We ran r2SCAN+rVV10//rev-vdW-DF2 on the reaction of adsorbed cyclo[CCH(O)CH2CH2CCHCH2CH2] with adsorbed O to adsorbed cyclo[CCH(O)CH2CH2CCHCHCH2] and OH on Rh(100) (remark: the same calculation in rev-vdW-DF2 missed its lab check; a lower path, on which other bonds change too, may exist) and found that its activation energy Ea (reference: reactants adsorbed separately) is 1.55 eV.
When the surface reaction Si3H8* + F* → SiH3SiH2SiH2* + HF* on an Mo/Si-terminated tetragonal MoSi2(110) slab is calculated with RPBE//rev-vdW-DF2 (remark: an adsorbate has partly split), the activation energy Ea (reference: reactants adsorbed separately) is 1.25 eV.
We ran optB88-vdW//rev-vdW-DF2 on Si3H8* + F* → SiH3SiH2SiH2* + HF* on Mo3Si(110) (Si termination, precovered with 14.8 F per nm²) (in-plane cell area 1.35 nm²) (remark: the same calculation in rev-vdW-DF2 missed its lab check on clean surfaces' barriers; the surface itself rearranges; the layer rearranges into a lower form than its reference; it may split as it lands; the layer has a lower arrangement that the search missed; the barrier may be too high, as the path starts above the reactants' lowest state; the layer rearranges into a higher form than its reference, and a lower one may exist; may include a further rebuilding of the surface) and found that its activation energy Ea (reference: reactants adsorbed separately) is 2.71 eV.
We ran r2SCAN+rVV10//rev-vdW-DF2 on the reaction Mo((CH3)3CN)2Cl2* + H* → Mo((CH3)3CN)2Cl* + HCl* on Mo(110) precovered with 11.4 H per nm² (in-plane cell area 1.75 nm²) (remark: the same calculation in rev-vdW-DF2 missed its lab check on clean surfaces' barriers; only an estimate, as no saddle converged) and found that its activation energy Ea (reference: reactants adsorbed separately) is 3.01 eV.